{"formula": "Al3GaP3Sb", "sg": "R3m", "xc": "HSE06", "enthalpy of formation [eV atom⁻¹]": -0.5}
{"formula": "Au2K3RbSb2", "sg": "Pm", "case": "neutral Sb-site vacancy (10-fold site), 32 atoms per supercell", "xc": "PBEsol", "remark": "doubtful: the moment doesn't fit the electron count, so bands are partly filled on this k-mesh", "total magnetization of the cell [μB]": 0.750, "maximum site-projected spin moment [μB]": 0.033}
{"formula": "AlGa5P2As4", "sg": "P3m1", "case": "neutral P self-interstitial, relative to the pure elements, supercell of 36 atoms", "xc": "r²SCAN", "E_form [eV]": 3.0}
{"formula": "TiVCrMn", "sg": "P4mm", "case": "W substituting for Mn, 1 in 8", "xc": "OFR2", "density of states within about 0.4 eV of the Fermi energy [states/eV per atom]": 1.191}
{"formula": "Sb2SSe2", "sg": "R3m", "case": "sheet, 1 layer", "xc": "rVV10", "electron effective mass m* [mₑ]": 0.12}
{"formula": "Bi3SbSe6", "sg": "P21/m", "case": "(010)-oriented surface, thickness t = 4.1 Å", "xc": "r²SCAN", "EA [eV]": 3.7}
{"formula": "UAl3", "sg": "Pm-3m", "case": "neutral H interstitial, 32-atom cell, U-rich", "xc": "PBEsol", "E_form [eV]": -0.3}
{"formula": "TiSnPt2Se8", "case": "V substituting for Pt (site 1 of 2) in a sheet, 1 in 6", "xc": "r²SCAN", "cell parameter a [Å]": 3.703, "b-axis lattice constant [Å]": 12.58, "z_max − z_min of the atomic positions [Å]": 3.204, "⟨d_NN⟩ (dopant site, 6-fold coordination) [Å]": 2.521, "relative change in area per atom [%]": -0.072}
{"formula": "CuIrMo6", "sg": "Pm-3", "xc": "r²SCAN", "cell parameter a [Å]": 4.930}
{"formula": "TiZr3Ge2", "sg": "Fmm2", "xc": "r²SCAN", "enthalpy of formation [eV atom⁻¹]": -0.7}
{"formula": "Ba2GeTe5", "sg": "Cm", "case": "neutral Ba-site vacancy, 32 atoms per supercell", "xc": "optB88-vdW", "density of states within about 0.4 eV of the Fermi energy [states/eV per atom]": 0.375}
{"formula": "Ga6P2AsSb3", "sg": "P1", "case": "neutral P-site vacancy (site 2 of 2), 24 atoms per supercell", "xc": "r²SCAN+SOC", "calculated energy separation between the highest filled and lowest empty states [eV]": 0.000}
{"formula": "SnMgO2", "sg": "Pmm2", "case": "ultrathin sheet, 2 monolayers", "xc": "HISS", "remark": "doubtful", "ionization potential [eV]": 4.2}
{"formula": "InVO4", "case": "(001) film, about 7 Å thick, with S for the outermost O", "xc": "LDA", "vacuum work function [eV]": 5.4}
{"formula": "Nb4Au", "sg": "C2/m", "case": "(100) surface, 20.2 Å film", "xc": "mBEEF", "density of states within about 0.2 eV of the Fermi energy [states/eV per atom]": 1.027}
{"formula": "Hg2Cd2STe3", "sg": "R3m", "case": "(11-20)-oriented surface, thickness t = 9.0 Å", "xc": "PBEsol+D3(BJ)", "ionization potential [eV]": 5.2}
{"formula": "Ru2CeP2", "sg": "I4/mmm", "case": "neutral Ce-site vacancy, relative to the pure elements, supercell of 25 atoms", "xc": "MACE-MPA-0 (machine-learned potential)", "E_form [eV]": 3.8}
{"formula": "CaSr4Ba", "sg": "P4/mmm", "case": "(110)-oriented surface, thickness t = 6.7 Å", "xc": "r²SCAN", "remark": "doubtful: the cells may differ in a second way, such as a distortion that only some of them made, so their differences needn't come from the stated change", "⟨d_NN⟩ [Å]": 4.039, "extent of the slab's atomic coordinates along the surface normal [Å]": 4.430, "minimum interatomic distance [Å]": 3.941}
{"formula": "V3B2", "sg": "P4/mbm", "case": "Br-on-B substitution, 1 out of 12", "xc": "OFR2", "density of states within about 0.4 eV of the Fermi energy [states/eV per atom]": 0.393}
{"formula": "omega-phase Ti", "case": "Re at a substitutional site (11-fold site), 1 out of 36", "xc": "HSE06", "substitution energy [eV]": -0.4}
{"formula": "NbTa10", "case": "(001) thin film, roughly 7 Å in thickness, corresponding to a {510} face of the cubic parent", "xc": "LDA", "vacuum work function [eV]": 4.1}
{"formula": "Ga7P3As3Sb", "sg": "Cm", "case": "neutral P-site vacancy (site 2 of 3), 42 atoms per supercell", "xc": "PBEsol", "remark": "doubtful: it relaxed to a cell whose proportions differ from the given one's by over 8%", "calculated energy separation between the highest filled and lowest empty states [eV]": 0.000}
{"formula": "Li2SiTeO6", "sg": "R3", "case": "neutral Si-site vacancy, 70 atoms per supercell", "xc": "r²SCAN", "total magnetization of the cell [μB]": 4, "maximum site-projected spin moment [μB]": 0.652}
{"formula": "eta-carbide-type Cu2Ti4O", "case": "Ge-on-Cu substitution, 1 out of 8", "xc": "r²SCAN", "substitution energy [eV]": -0.8}
{"formula": "Al2Hg4Cu2TeSe7", "sg": "Pm", "xc": "LDA", "remark": "doubtful: it includes the strain energy of another functional's geometry", "enthalpy of formation [eV atom⁻¹]": -0.4}
{"formula": "LaIr3Ni2", "sg": "P6/mmm", "case": "Pd substituting for Ni, 1 in 12", "xc": "PBEsol", "substitution energy [eV]": 0.3}
{"formula": "Ti6N5", "sg": "C2/m", "case": "neutral N self-interstitial, 33 atoms per supercell", "xc": "r²SCAN", "displacement d_max of the most displaced host atom [Å]": 0.076}
{"formula": "InTi5", "sg": "Amm2", "xc": "PBEsol", "volume per atom [Å3/atom]": 17}
{"formula": "Al3BP4", "sg": "Cm", "xc": "r²SCAN", "θ_D from the mean sound velocity [K]": 635.4}
{"formula": "Pb6S2SeTe3", "sg": "C2", "case": "neutral S-site vacancy (site 2 of 2), relative to the pure elements, supercell of 36 atoms", "xc": "PET-OMat-S (machine-learned potential)", "E_form [eV]": 2.0}
{"formula": "SnPb3S2Se2", "sg": "Cmmm", "case": "neutral Se-site vacancy, relative to the pure elements, supercell of 32 atoms", "xc": "r²SCAN", "E_form [eV]": 2.3}
{"formula": "Al2In2PSb3", "sg": "Pm", "case": "neutral In-site vacancy (next to 1 P and 3 Sb), relative to the pure elements, supercell of 32 atoms", "xc": "r²SCAN+D3(BJ)", "E_form [eV]": 1.8}